We ran CCSD(T)//PBE0-D3(BJ) on the gas-phase reaction Bi(OMe)3 → BiH(OMe)2 + HCHO (remark: not checked against measurements) and found that its ΔH‡_298K for a single step is 176.1 kJ/mol. We ran r²SCAN with HSE06 band edges on Ni at an interstitial site (Ni<sub>i</sub>) in monoclinic HfO<sub>2</sub> (P2<sub>1</sub>/c) (remark: a lower state may be missing; a further charge may be stable) and found that its maximum stable charge state, q<sub>max</sub> is 3 e and its lower end of the stable charge-state range is 0.00 e.